one-shot HSE06 on r2SCAN+rVV10 orbitals and geometries gives a free-standing (001) film of 6 cation layers cut from monoclinic (P21/c) ZrO2 (2×1 cell, bare, doped with 2 La for Zr and 1 O vacancy per 54 Å² cell, dopants in the outermost cation layer) (remark: not checked against measurements; includes a lasting rearrangement of the host) a reaction energy for La doping that consumes hexagonal La2O3 and yields monoclinic ZrO2 of -0.652 eV per La.
LDA on r2SCAN+rVV10 geometries gives a free-standing (-111) slab of monoclinic (P21/c) HfO2 with 6 cation layers (p(2×1), clean surfaces, 2 substitutional La at Hf sites with 1 O vacancy per 87 Å² cell, dopants in the middle of the film) (remark: not checked against measurements) a reaction energy for La doping that consumes hexagonal La2O3 and yields monoclinic HfO2 of 1.017 eV per La and a magnitude of the change in the vacuum-level step ΔE_vac due to doping of 0.36 eV.